{"formula": "rhombohedral VPt2Al4", "sg": "R-3m, #166", "case": "uniaxial [1-100] strain of +1%", "xc": "r²SCAN", "remark": "not the ground state; doubtful: the result may have an error that comes from the set-up or the analysis", "max. atomic spin moment ms [μ_B]": 2.322}
{"formula": "trigonal Mg4Zn2S3Te3", "sg": "P3m1, #156", "xc": "LDA", "remark": "doubtful: it includes the strain energy of another functional's geometry", "ΔHf [eV atom⁻¹]": -0.98}
{"formula": "orthorhombic HgSnS", "sg": "Cmcm, #63", "xc": "HSE", "remark": "doubtful: it includes the strain energy of another functional's geometry", "ΔHf [eV atom⁻¹]": -0.21}
{"formula": "tetragonal V8Pt", "sg": "I4/mmm, #139", "xc": "LDA", "mean density of states in a window of roughly ±0.2 eV centred on EF [states/eV per atom]": 1.025}